Simulation summary

1. Ta diffusion along the coincidence interface of Rh(111) with O-terminated α-quartz SiO2(0001), matched at 13:4 surface cells, rotated by 13.9°, SiO2 strained by -1.5% and -1.5%: PBEsol (remark: the same calculation in r2SCAN missed its lab check; an idealized interface) E_m of the Ta–vacancy complex on Rh sites, ∥ [-101] 2.81 eV, E_m of the Ta–vacancy complex on Rh sites, ∥ [1-21] 2.81 eV